Relaxed structures from a DFT study of C on Si's site at the C core of the basal 30° Shockley partial in SiC (P63mc)

They can include metastable forms and reference structures, such as a clean host or a free molecule. Learned potentials proposed many of the starting structures, and made any amorphous part.

The defect in the dipole's cell (C449Si447, charge -1, net moment 1 μB), relaxed in r2SCAN:
896
Lattice="19.1785 -20.1684 -0.681 18.2296 20.1684 0.7312 0 0 12.3107" pbc="T T T"
Si 11.773 0.275 0.038
Si 20.813 -2.198 0.131
C 15.353 -0.327 0.054
C 17.27 -17.957 0.192
Si 20.84 -17.333 0.196
C 20.888 -15.441 0.25
C 20.896 -5.352 0.241
Si 19.102 -4.726 0.227
C 13.72 -2.838 0.248
C 19.048 -2.831 0.155
C 24.431 -2.8 0.184
Si 15.47 -2.212 0.179
Si 26.207 -2.137 0.196
C 15.553 -15.434 0.285
Si 19.115 -14.808 0.26
C 19.141 -12.912 0.29
C 24.5 -12.923 0.316
Si 15.585 -12.285 0.323
Si 20.927 -12.289 0.291
C 15.592 -10.401 0.322
C 20.933 -10.397 0.302
Si 17.368 -9.768 0.301
Si 22.715 -9.762 0.323
C 17.36 -7.875 0.282
C 22.706 -7.86 0.317
Si 15.578 -7.252 0.296
Si 20.918 -7.242 0.283
C 15.556 -5.366 0.266
Si 13.771 -4.736 0.299
Si 24.473 -4.697 0.278
C 13.806 -12.902 0.363
C 10.259 -10.387 0.425
C 26.289 -10.404 0.385
Si 12.037 -9.767 0.374
C 12.034 -7.886 0.354
Si 10.257 -7.268 0.412
Si 26.286 -7.214 0.392
C 10.255 -5.396 0.418
C 26.281 -5.301 0.358
Si 10.236 -2.269 0.423
C 10.223 -0.481 0.385
Si 28.072 -9.773 0.451
C 28.067 -7.858 0.477
Si 8.483 -4.767 0.502
Si 29.896 -4.701 0.544
C 31.674 -5.353 0.597
C 8.481 -2.902 0.559
C 29.94 -2.803 0.604
Si 5.014 -2.215 0.648
C 3.228 -2.841 0.665
Si 31.754 -2.193 0.69
C 5.096 -0.322 0.738
Si 8.658 0.26 0.722
C 31.88 -0.298 0.837
Si 3.342 0.312 0.77
Si 35.423 0.321 0.838
Si 30.142 0.344 0.91
C 3.429 2.204 0.874
Si 7.046 2.796 0.947
C 8.823 2.142 1.013
C 30.202 2.242 1.025
Si 33.741 2.846 0.961
C 7.083 4.694 1.001
Si 5.303 5.341 0.967
Si 7.112 7.858 1.042
Si 28.48 2.972 1.141
Si 10.696 5.289 1.125
Si 32.018 5.376 1.069
C 10.69 7.208 1.126
C 28.491 4.828 1.162
Si 26.71 5.423 1.24
C 26.71 7.3 1.231
Si 12.472 7.843 1.204
Si 28.489 7.909 1.171
C 12.466 9.747 1.215
Si 24.929 10.407 1.225
C 24.933 12.288 1.219
Si 12.473 12.919 1.248
C 24.998 2.253 1.314
C 12.496 4.676 1.259
C 23.183 4.754 1.321
Si 16.073 5.345 1.325
Si 21.404 5.374 1.341
C 16.052 7.243 1.282
C 21.385 7.266 1.309
Si 17.827 7.874 1.303
Si 23.155 7.9 1.284
C 17.819 9.764 1.292
C 23.152 9.78 1.265
Si 14.249 10.385 1.261
Si 19.598 10.4 1.292
C 14.254 12.288 1.282
C 19.605 12.293 1.299
Si 17.829 12.914 1.308
Si 23.163 12.916 1.268
C 17.854 14.804 1.34
C 23.18 14.798 1.298
Si 16.083 15.437 1.339
Si 21.417 15.436 1.336
Si 25.071 0.353 1.436
C 14.344 2.189 1.422
C 19.704 2.216 1.426
Si 12.517 2.771 1.35
Si 17.914 2.835 1.424
Si 23.222 2.866 1.37
C 17.865 4.725 1.356
C 16.134 17.333 1.401
Si 17.926 17.964 1.418
C 23.34 -0.297 1.525
Si 19.794 0.321 1.528
C 18.003 19.859 1.496
C 18.042 -0.319 1.563
Si 14.459 0.294 1.597
C 19.932 -17.958 1.721
Si 18.169 -17.328 1.739
C 16.384 -2.84 1.722
C 21.728 -2.821 1.693
Si 18.139 -2.207 1.679
Si 23.498 -2.181 1.688
C 12.719 -0.352 1.678
C 18.216 -15.438 1.794
Si 16.447 -14.804 1.823
Si 21.792 -14.813 1.799
C 21.818 -12.913 1.829
Si 18.252 -12.288 1.834
C 18.26 -10.399 1.838
Si 20.039 -9.766 1.838
C 14.699 -7.881 1.845
C 20.03 -7.87 1.823
Si 18.246 -7.249 1.814
C 18.222 -5.361 1.777
C 23.581 -5.334 1.819
Si 16.435 -4.732 1.787
Si 21.78 -4.717 1.774
C 27.206 -2.722 1.816
Si 12.83 -2.227 1.802
C 16.471 -12.911 1.853
Si 12.925 -12.271 1.912
Si 23.607 -12.293 1.852
C 12.929 -10.395 1.904
C 23.61 -10.395 1.87
Si 14.704 -9.768 1.865
Si 25.395 -9.762 1.915
C 25.388 -7.848 1.92
Si 12.919 -7.262 1.88
Si 23.597 -7.23 1.861
C 12.906 -5.384 1.862
Si 27.191 -4.656 1.904
Si 9.366 -9.768 1.972
C 9.365 -7.894 1.957
Si 7.592 -7.27 2.021
Si 28.967 -7.228 2.034
C 7.598 -5.399 2.046
Si 11.127 -4.766 1.951
C 11.094 -2.885 1.975
C 28.976 -5.32 2.051
Si 5.841 -4.745 2.107
Si 7.651 -2.244 2.131
Si 29.052 -2.16 2.144
Si 32.583 -4.724 2.16
C 5.867 -2.856 2.171
C 32.633 -2.826 2.228
Si 2.354 -2.207 2.216
Si 34.433 -2.202 2.267
C 7.742 -0.354 2.254
C 2.426 -0.311 2.291
Si 0.673 0.319 2.315
Si 5.995 0.294 2.302
Si 27.635 0.55 2.347
C 34.521 -0.306 2.366
Si 32.763 0.329 2.402
Si 4.34 2.825 2.435
C 29.274 -0.294 2.455
C 6.111 2.185 2.453
C 32.845 2.22 2.496
C 4.39 4.719 2.49
Si 9.773 2.724 2.623
Si 31.093 2.862 2.566
C 9.79 4.648 2.633
C 31.126 4.751 2.614
Si 8.001 5.308 2.563
C 8.008 7.222 2.587
C 27.62 2.369 2.705
Si 29.371 5.421 2.693
C 29.377 7.297 2.702
Si 9.794 7.844 2.655
C 9.788 9.752 2.681
Si 11.571 10.386 2.746
Si 25.851 2.919 2.824
C 25.828 4.792 2.797
Si 13.393 5.321 2.798
Si 24.054 5.399 2.844
C 13.376 7.226 2.76
C 18.722 7.255 2.849
C 24.044 7.284 2.82
Si 15.153 7.861 2.81
Si 20.494 7.885 2.845
Si 25.819 7.908 2.776
C 15.145 9.756 2.806
C 20.487 9.772 2.829
C 25.817 9.781 2.757
Si 16.926 10.392 2.829
Si 22.264 10.406 2.808
C 11.571 12.296 2.772
C 16.933 12.29 2.842
C 22.271 12.294 2.81
Si 15.154 12.913 2.831
Si 20.499 12.917 2.838
C 11.601 2.13 2.892
C 22.356 2.23 2.929
Si 15.236 2.82 2.947
C 15.192 4.712 2.867
C 20.527 4.736 2.892
Si 18.744 5.36 2.888
C 15.179 14.806 2.862
C 20.52 14.803 2.87
Si 18.753 15.437 2.888
C 18.798 17.331 2.946
C 26.053 -0.247 2.989
Si 22.44 0.336 3.043
C 17.04 2.208 2.975
Si 20.575 2.847 2.95
C 15.415 -0.33 3.135
C 20.692 -0.31 3.088
Si 17.149 0.312 3.09
C 19.045 -2.831 3.234
Si 20.809 -2.198 3.21
C 17.27 -17.956 3.269
Si 20.835 -17.331 3.274
C 20.886 -15.44 3.328
Si 19.114 -14.807 3.338
C 15.566 -5.373 3.344
C 20.894 -5.352 3.32
Si 19.101 -4.726 3.305
C 13.75 -2.865 3.33
C 24.447 -2.787 3.261
Si 15.491 -2.216 3.256
Si 26.235 -2.118 3.28
Si 11.778 0.241 3.26
C 15.553 -15.433 3.362
C 13.807 -12.902 3.44
C 19.14 -12.911 3.368
C 24.5 -12.923 3.393
Si 15.586 -12.286 3.4
Si 20.926 -12.288 3.369
C 15.594 -10.403 3.399
C 20.932 -10.397 3.38
Si 17.37 -9.769 3.378
Si 22.714 -9.763 3.402
C 12.037 -7.891 3.431
C 17.364 -7.877 3.359
C 22.705 -7.862 3.395
Si 15.584 -7.257 3.374
Si 20.917 -7.243 3.361
C 26.283 -5.301 3.435
Si 13.785 -4.752 3.38
Si 24.478 -4.69 3.355
C 10.258 -10.388 3.503
C 26.289 -10.404 3.463
Si 12.039 -9.77 3.45
Si 28.072 -9.772 3.53
Si 10.253 -7.287 3.485
Si 26.286 -7.214 3.469
C 10.248 -5.426 3.492
C 28.068 -7.858 3.555
Si 8.479 -4.787 3.583
Si 29.894 -4.702 3.626
C 8.474 -2.917 3.648
Si 10.235 -2.323 3.586
C 31.673 -5.353 3.675
C 3.216 -2.844 3.741
C 29.936 -2.805 3.694
Si 4.995 -2.217 3.726
Si 31.749 -2.188 3.775
C 5.058 -0.323 3.811
Si 3.319 0.314 3.844
C 31.86 -0.294 3.933
Si 8.58 0.256 3.855
Si 35.425 0.321 3.915
Si 30.103 0.352 4.005
C 3.422 2.206 3.953
Si 7.033 2.8 4.028
Si 33.741 2.847 4.038
Si 5.3 5.342 4.045
C 10.212 -0.513 4.149
C 8.808 2.136 4.094
C 30.205 2.241 4.109
C 7.081 4.696 4.079
Si 32.019 5.376 4.146
Si 7.113 7.858 4.12
Si 28.475 2.929 4.228
C 28.487 4.804 4.244
Si 10.699 5.29 4.199
C 10.691 7.208 4.202
Si 28.488 7.91 4.249
C 12.502 4.681 4.329
Si 26.712 5.417 4.318
C 26.71 7.297 4.308
Si 12.474 7.844 4.285
C 12.467 9.748 4.295
C 23.151 9.778 4.342
Si 14.249 10.385 4.339
Si 24.928 10.404 4.304
C 24.931 12.283 4.299
Si 12.473 12.919 4.326
Si 23.161 12.913 4.345
C 24.998 2.262 4.389
Si 12.531 2.783 4.42
Si 23.223 2.867 4.445
C 17.865 4.726 4.436
C 23.182 4.755 4.398
Si 16.075 5.346 4.404
Si 21.404 5.374 4.418
C 16.053 7.243 4.361
C 21.385 7.266 4.386
Si 17.828 7.874 4.382
Si 23.154 7.899 4.361
C 17.819 9.764 4.37
Si 19.598 10.4 4.37
C 14.254 12.288 4.36
C 19.606 12.293 4.377
Si 17.83 12.914 4.386
C 17.855 14.804 4.418
C 23.175 14.793 4.375
Si 16.084 15.437 4.417
Si 21.412 15.433 4.414
Si 25.11 0.37 4.496
C 14.357 2.19 4.493
C 19.706 2.216 4.506
Si 17.916 2.835 4.503
C 16.134 17.333 4.478
Si 17.926 17.964 4.496
C 23.36 -0.288 4.585
Si 19.794 0.321 4.614
C 18.005 19.86 4.574
C 18.042 -0.318 4.657
Si 14.528 0.296 4.66
C 19.931 -17.959 4.8
Si 18.168 -17.329 4.818
C 16.385 -2.839 4.809
C 21.731 -2.818 4.768
Si 18.141 -2.206 4.763
Si 23.503 -2.173 4.76
C 12.837 -0.364 4.757
C 18.215 -15.438 4.872
Si 16.447 -14.804 4.902
Si 21.791 -14.811 4.878
C 16.471 -12.911 4.932
C 21.818 -12.913 4.907
Si 18.252 -12.288 4.912
Si 23.608 -12.295 4.931
C 18.26 -10.4 4.917
C 23.611 -10.397 4.948
Si 14.708 -9.774 4.943
Si 20.039 -9.766 4.916
C 14.708 -7.891 4.922
C 20.03 -7.87 4.902
Si 18.246 -7.249 4.893
Si 23.598 -7.231 4.937
C 12.932 -5.414 4.943
C 18.223 -5.361 4.857
C 23.582 -5.334 4.893
Si 16.436 -4.732 4.869
Si 21.782 -4.715 4.85
C 27.197 -2.732 4.897
Si 12.87 -2.255 4.875
Si 12.925 -12.272 4.99
C 12.93 -10.396 4.982
Si 25.395 -9.763 4.993
C 9.364 -7.896 5.038
C 25.389 -7.849 4.998
Si 12.932 -7.28 4.959
Si 11.155 -4.838 5.012
Si 27.189 -4.659 4.982
C 11.168 -3.013 5.011
Si 9.366 -9.77 5.051
Si 7.591 -7.274 5.101
Si 28.966 -7.229 5.112
C 7.592 -5.404 5.126
C 28.974 -5.324 5.13
Si 5.832 -4.752 5.185
Si 32.584 -4.726 5.237
C 5.844 -2.868 5.246
Si 7.607 -2.249 5.203
Si 29.022 -2.149 5.223
C 32.638 -2.829 5.304
Si 2.354 -2.207 5.297
Si 34.436 -2.202 5.344
C 7.611 -0.359 5.314
C 2.428 -0.312 5.377
C 34.529 -0.306 5.441
Si 0.672 0.318 5.397
Si 5.926 0.301 5.379
C 29.162 -0.263 5.516
Si 32.775 0.33 5.471
C 6.099 2.188 5.531
Si 4.334 2.83 5.514
C 32.849 2.221 5.573
Si 31.097 2.864 5.64
C 4.388 4.721 5.569
Si 8.005 5.304 5.639
Si 9.797 2.73 5.691
C 9.797 4.647 5.705
C 31.127 4.752 5.691
C 8.01 7.218 5.664
Si 9.796 7.84 5.733
C 27.591 2.373 5.778
Si 29.372 5.423 5.763
C 13.374 7.217 5.842
C 29.378 7.299 5.777
C 9.789 9.75 5.759
C 25.816 9.78 5.835
Si 11.571 10.386 5.824
C 10.239 -0.525 5.901
Si 25.837 2.93 5.899
C 15.192 4.71 5.947
C 25.822 4.799 5.877
Si 13.391 5.307 5.883
Si 24.051 5.402 5.922
C 18.722 7.255 5.927
C 24.042 7.285 5.898
Si 15.152 7.858 5.889
Si 20.494 7.885 5.923
Si 25.818 7.907 5.853
C 15.144 9.754 5.884
C 20.488 9.771 5.907
Si 16.926 10.391 5.906
Si 22.264 10.405 5.887
C 11.57 12.296 5.85
C 16.933 12.289 5.92
C 22.271 12.293 5.889
Si 15.154 12.912 5.909
Si 20.499 12.917 5.917
C 15.18 14.805 5.94
C 20.52 14.803 5.95
C 25.946 -0.285 6.045
C 11.634 2.151 5.952
C 22.36 2.231 6.007
Si 15.238 2.819 6.026
Si 20.578 2.848 6.029
C 20.529 4.737 5.97
Si 18.745 5.36 5.966
Si 18.752 15.437 5.967
C 18.797 17.331 6.026
Si 22.455 0.336 6.113
Si 27.589 0.554 6.141
C 17.039 2.207 6.054
C 15.384 -0.325 6.246
C 20.706 -0.31 6.166
Si 11.85 0.267 6.221
Si 17.137 0.313 6.187
C 17.269 -17.956 6.348
C 19.051 -2.831 6.313
C 24.431 -2.8 6.339
Si 15.488 -2.211 6.346
Si 20.815 -2.198 6.288
Si 20.837 -17.332 6.353
C 15.552 -15.434 6.441
C 20.887 -15.441 6.406
Si 19.115 -14.808 6.416
C 19.141 -12.912 6.446
Si 20.927 -12.289 6.448
C 17.362 -7.876 6.438
Si 20.918 -7.243 6.439
C 15.562 -5.369 6.424
C 20.896 -5.352 6.397
Si 19.103 -4.726 6.383
Si 24.473 -4.697 6.433
C 13.74 -2.84 6.433
Si 26.207 -2.137 6.351
C 13.806 -12.902 6.519
C 24.504 -12.929 6.471
Si 15.585 -12.286 6.48
C 15.593 -10.403 6.479
C 20.932 -10.397 6.458
C 26.29 -10.408 6.542
Si 12.038 -9.772 6.529
Si 17.369 -9.769 6.457
Si 22.715 -9.763 6.48
C 12.036 -7.893 6.509
C 22.706 -7.861 6.473
Si 15.582 -7.255 6.452
Si 26.286 -7.214 6.548
C 26.281 -5.301 6.514
Si 13.78 -4.743 6.467
Si 10.259 -2.328 6.483
C 10.258 -10.389 6.582
Si 28.073 -9.774 6.608
C 28.067 -7.859 6.633
Si 10.253 -7.287 6.568
C 10.25 -5.425 6.568
Si 8.484 -4.78 6.651
Si 29.896 -4.701 6.699
C 8.491 -2.905 6.693
C 31.674 -5.353 6.752
C 3.221 -2.843 6.824
C 29.94 -2.803 6.759
Si 5.002 -2.218 6.81
Si 31.754 -2.193 6.846
Si 8.669 0.23 6.769
C 5.067 -0.325 6.912
Si 3.325 0.313 6.937
C 31.88 -0.298 6.992
Si 35.422 0.321 6.995
C 3.425 2.204 7.033
Si 30.143 0.344 7.066
C 8.85 2.1 7.149
Si 7.057 2.777 7.099
Si 33.74 2.846 7.117
Si 5.309 5.333 7.123
C 30.202 2.243 7.18
C 7.095 4.678 7.154
Si 32.018 5.376 7.225
Si 7.117 7.852 7.199
Si 28.48 2.972 7.297
C 28.491 4.828 7.318
Si 10.704 5.277 7.281
C 10.693 7.199 7.281
Si 28.488 7.908 7.327
C 12.498 4.654 7.421
Si 26.71 5.422 7.395
C 16.054 7.243 7.439
C 26.709 7.299 7.386
Si 12.473 7.842 7.363
Si 23.155 7.9 7.439
C 12.466 9.747 7.372
C 17.819 9.764 7.448
C 23.151 9.779 7.421
Si 14.249 10.384 7.417
Si 19.598 10.4 7.448
Si 24.929 10.405 7.384
C 14.254 12.287 7.437
C 24.932 12.286 7.381
Si 12.473 12.919 7.404
Si 23.162 12.913 7.426
C 24.998 2.253 7.47
Si 12.533 2.739 7.514
Si 23.223 2.866 7.526
C 17.866 4.726 7.513
C 23.183 4.754 7.477
Si 16.076 5.346 7.483
Si 21.404 5.374 7.497
C 21.385 7.266 7.464
Si 17.828 7.874 7.459
C 19.605 12.293 7.456
Si 17.829 12.914 7.464
C 17.854 14.804 7.496
C 23.177 14.794 7.458
Si 16.083 15.437 7.495
Si 21.414 15.434 7.494
Si 25.072 0.353 7.591
C 14.356 2.191 7.572
C 19.706 2.217 7.583
Si 17.916 2.836 7.581
C 16.133 17.333 7.557
Si 17.924 17.964 7.575
C 18.052 -0.319 7.731
C 23.342 -0.297 7.681
Si 19.8 0.321 7.69
C 18.001 19.859 7.655
C 21.729 -2.821 7.849
Si 18.144 -2.207 7.84
Si 23.499 -2.181 7.844
Si 14.438 0.305 7.767
C 19.932 -17.959 7.878
Si 18.169 -17.329 7.896
C 18.216 -15.439 7.949
C 18.224 -5.362 7.934
Si 16.438 -4.733 7.946
Si 21.781 -4.717 7.93
C 16.389 -2.841 7.887
C 12.624 -0.291 7.945
Si 16.447 -14.804 7.98
Si 21.796 -14.816 7.954
C 16.471 -12.911 8.01
C 21.82 -12.916 7.984
Si 18.252 -12.288 7.99
Si 23.61 -12.297 8.007
C 18.26 -10.4 7.995
C 23.611 -10.398 8.025
Si 14.704 -9.769 8.021
Si 20.039 -9.766 7.994
C 14.699 -7.882 8
C 20.03 -7.87 7.979
Si 12.919 -7.266 8.035
Si 18.246 -7.249 7.971
Si 23.598 -7.231 8.016
C 12.906 -5.389 8.017
C 23.582 -5.335 7.974
C 27.207 -2.722 7.971
Si 12.819 -2.208 7.97
Si 12.924 -12.272 8.069
C 12.929 -10.395 8.061
Si 9.366 -9.768 8.131
Si 25.395 -9.764 8.07
C 9.366 -7.893 8.118
C 25.388 -7.85 8.076
Si 11.13 -4.774 8.08
Si 27.191 -4.656 8.059
C 11.101 -2.894 8.055
Si 7.595 -7.264 8.18
Si 28.967 -7.228 8.189
C 7.606 -5.388 8.205
C 28.976 -5.32 8.206
Si 5.845 -4.742 8.262
Si 32.582 -4.725 8.316
C 5.88 -2.854 8.321
Si 7.668 -2.238 8.273
Si 29.052 -2.16 8.299
C 32.632 -2.826 8.384
Si 2.354 -2.207 8.376
Si 34.433 -2.202 8.423
C 7.805 -0.357 8.364
Si 6.031 0.287 8.442
C 2.423 -0.312 8.456
C 34.52 -0.306 8.523
Si 0.671 0.319 8.476
Si 27.635 0.55 8.502
C 29.274 -0.294 8.61
Si 32.763 0.329 8.558
C 6.128 2.176 8.607
Si 4.351 2.818 8.589
C 4.397 4.713 8.645
C 32.845 2.219 8.651
Si 31.093 2.862 8.721
Si 8.016 5.285 8.718
C 8.015 7.207 8.742
Si 9.816 2.664 8.774
C 9.814 4.609 8.782
C 31.125 4.751 8.77
Si 29.371 5.421 8.849
Si 9.797 7.837 8.81
C 9.789 9.748 8.836
C 27.62 2.369 8.86
C 13.375 7.218 8.916
C 29.377 7.297 8.858
Si 25.819 7.908 8.932
C 25.817 9.781 8.914
Si 11.57 10.385 8.901
C 11.57 12.296 8.928
Si 25.852 2.919 8.979
C 15.192 4.711 9.023
C 20.528 4.737 9.048
C 25.828 4.792 8.953
Si 13.39 5.309 8.957
Si 18.745 5.36 9.045
Si 24.055 5.399 8.999
C 18.722 7.255 9.005
C 24.044 7.284 8.976
Si 15.152 7.858 8.966
Si 20.494 7.886 9.001
C 15.144 9.754 8.962
C 20.488 9.772 8.985
Si 16.925 10.391 8.984
Si 22.264 10.406 8.965
C 16.932 12.289 8.998
C 22.27 12.294 8.968
Si 15.153 12.912 8.986
Si 20.498 12.917 8.996
C 15.179 14.806 9.018
C 20.52 14.803 9.028
Si 18.753 15.436 9.045
C 26.054 -0.247 9.145
C 11.657 1.957 9.056
C 17.037 2.207 9.13
C 22.356 2.231 9.085
Si 15.237 2.823 9.106
Si 20.575 2.848 9.107
C 18.798 17.33 9.103
C 20.697 -0.31 9.247
Si 17.135 0.311 9.246
Si 22.443 0.336 9.2
C 15.388 -0.331 9.289
C 11.801 0.263 9.27
C 17.27 -17.956 9.425
Si 20.841 -17.334 9.428
C 19.048 -2.832 9.392
C 24.448 -2.787 9.416
Si 15.479 -2.216 9.412
Si 20.811 -2.198 9.367
Si 26.236 -2.118 9.435
C 15.553 -15.433 9.518
C 20.89 -15.442 9.483
Si 19.116 -14.809 9.493
C 19.142 -12.913 9.524
C 24.503 -12.927 9.548
Si 20.927 -12.29 9.524
C 20.932 -10.398 9.535
Si 17.369 -9.768 9.534
C 17.361 -7.876 9.515
Si 15.58 -7.254 9.529
Si 20.917 -7.243 9.517
C 15.559 -5.37 9.499
C 20.895 -5.352 9.475
Si 13.775 -4.746 9.537
Si 19.102 -4.726 9.462
Si 24.479 -4.69 9.51
C 13.732 -2.858 9.485
C 10.444 -0.391 9.529
C 13.807 -12.902 9.596
Si 15.586 -12.285 9.556
C 15.593 -10.401 9.555
C 26.29 -10.408 9.617
Si 12.037 -9.767 9.606
Si 22.715 -9.764 9.557
C 12.035 -7.887 9.586
C 22.705 -7.862 9.55
Si 10.257 -7.27 9.641
Si 26.286 -7.214 9.624
C 10.258 -5.399 9.642
C 26.283 -5.301 9.59
Si 10.293 -2.249 9.636
C 10.258 -10.386 9.66
Si 28.073 -9.774 9.684
C 28.068 -7.859 9.709
Si 8.499 -4.752 9.735
C 31.673 -5.353 9.83
Si 29.894 -4.702 9.781
C 8.519 -2.865 9.788
C 29.936 -2.805 9.849
C 3.229 -2.841 9.896
Si 5.016 -2.215 9.88
Si 31.749 -2.188 9.93
C 5.096 -0.323 9.958
Si 3.343 0.312 9.998
Si 8.757 0.267 9.966
C 31.86 -0.294 10.089
Si 35.425 0.321 10.072
C 3.432 2.202 10.107
Si 30.102 0.352 10.161
Si 7.058 2.787 10.182
Si 33.741 2.846 10.194
C 7.092 4.685 10.234
Si 5.308 5.336 10.199
C 8.843 2.139 10.252
C 30.205 2.24 10.265
Si 32.019 5.376 10.302
Si 7.116 7.852 10.274
Si 28.475 2.929 10.384
C 28.487 4.804 10.399
Si 10.702 5.274 10.355
C 10.692 7.198 10.356
Si 12.472 7.84 10.438
Si 28.488 7.911 10.405
C 12.465 9.746 10.449
C 24.998 2.262 10.544
C 12.494 4.648 10.473
Si 26.713 5.418 10.473
C 16.053 7.242 10.516
C 21.385 7.267 10.542
C 26.711 7.297 10.464
Si 17.827 7.874 10.537
Si 23.155 7.9 10.516
C 17.819 9.764 10.525
C 23.152 9.78 10.498
Si 14.248 10.384 10.495
Si 19.598 10.4 10.525
Si 24.929 10.407 10.46
C 14.254 12.287 10.515
C 19.605 12.293 10.533
C 24.933 12.288 10.455
Si 12.473 12.919 10.481
Si 17.829 12.914 10.542
Si 23.163 12.917 10.502
C 23.181 14.798 10.532
C 14.356 2.192 10.648
Si 12.526 2.73 10.571
Si 23.223 2.867 10.601
C 17.865 4.725 10.591
C 23.183 4.755 10.554
Si 16.074 5.344 10.561
Si 21.404 5.374 10.574
C 17.854 14.804 10.574
Si 16.083 15.437 10.573
Si 21.418 15.436 10.57
C 16.134 17.333 10.634
C 23.361 -0.288 10.741
Si 25.111 0.37 10.652
C 19.703 2.216 10.661
Si 17.912 2.834 10.66
Si 17.926 17.964 10.652
C 18.003 19.859 10.732
C 12.684 -0.295 10.756
C 18.036 -0.319 10.806
Si 14.45 0.304 10.783
Si 19.79 0.32 10.767
C 21.733 -2.819 10.924
Si 18.136 -2.207 10.916
Si 23.504 -2.174 10.916
C 19.935 -17.96 10.954
Si 18.17 -17.33 10.973
C 18.216 -15.439 11.027
Si 21.794 -14.814 11.031
Si 18.244 -7.249 11.048
C 18.22 -5.361 11.011
C 23.583 -5.335 11.048
Si 16.432 -4.731 11.023
Si 21.783 -4.715 11.006
C 16.378 -2.839 10.96
Si 12.824 -2.208 11.001
Si 16.448 -14.804 11.057
C 16.471 -12.911 11.087
C 21.819 -12.914 11.062
Si 12.925 -12.27 11.145
Si 18.252 -12.288 11.067
Si 23.608 -12.295 11.084
C 12.929 -10.393 11.138
C 18.259 -10.399 11.072
C 23.611 -10.396 11.102
Si 14.705 -9.769 11.099
Si 20.038 -9.766 11.071
Si 25.396 -9.763 11.146
C 14.7 -7.883 11.078
C 20.029 -7.87 11.057
Si 12.922 -7.266 11.114
Si 23.598 -7.231 11.092
C 12.912 -5.394 11.094
Si 27.189 -4.66 11.137
C 27.198 -2.732 11.052
Si 9.368 -9.762 11.207
C 9.369 -7.883 11.193
C 25.389 -7.849 11.152
Si 11.139 -4.774 11.168
C 11.12 -2.918 11.168
Si 7.595 -7.26 11.252
Si 28.966 -7.229 11.267
C 7.604 -5.386 11.275
C 28.974 -5.324 11.285
Si 5.844 -4.74 11.338
Si 32.584 -4.726 11.392
C 5.874 -2.854 11.397
Si 2.361 -2.206 11.45
Si 7.654 -2.223 11.359
Si 29.022 -2.149 11.378
C 7.725 -0.34 11.447
C 32.637 -2.829 11.459
Si 34.435 -2.202 11.499
C 2.44 -0.312 11.527
Si 5.997 0.298 11.514
C 34.527 -0.307 11.597
Si 0.679 0.318 11.55
Si 32.775 0.33 11.627
C 29.161 -0.263 11.671
C 6.114 2.187 11.683
C 32.849 2.221 11.729
Si 4.346 2.825 11.666
C 4.393 4.718 11.722
Si 31.097 2.864 11.795
C 31.127 4.752 11.846
Si 8.005 5.305 11.797
C 8.008 7.22 11.82
C 27.591 2.373 11.933
Si 9.793 2.729 11.859
C 9.794 4.65 11.865
Si 29.372 5.423 11.918
C 29.378 7.299 11.932
Si 9.795 7.84 11.886
C 9.789 9.75 11.913
C 25.822 4.799 12.032
Si 13.385 5.301 12.028
C 13.371 7.214 11.99
Si 15.15 7.856 12.042
Si 25.819 7.909 12.008
C 15.143 9.753 12.039
C 25.819 9.784 11.99
Si 11.571 10.386 11.978
Si 22.265 10.407 12.042
C 11.57 12.296 12.005
C 22.271 12.295 12.044
C 11.621 2.16 12.116
Si 25.837 2.93 12.054
C 15.188 4.707 12.101
C 20.529 4.736 12.125
Si 18.745 5.36 12.122
Si 24.051 5.403 12.077
C 18.723 7.255 12.082
C 24.044 7.287 12.053
Si 20.495 7.886 12.078
C 20.488 9.772 12.062
Si 16.925 10.391 12.062
C 16.932 12.289 12.075
Si 15.154 12.912 12.064
Si 20.499 12.918 12.072
C 15.18 14.805 12.095
C 20.522 14.805 12.104
Si 18.754 15.437 12.122
C 25.947 -0.285 12.201
C 17.032 2.206 12.21
C 22.359 2.231 12.161
Si 15.23 2.815 12.184
Si 20.576 2.847 12.184
C 18.802 17.332 12.18
C 20.704 -0.31 12.318
Si 17.117 0.311 12.323
Si 22.453 0.336 12.267
Si 27.589 0.554 12.296
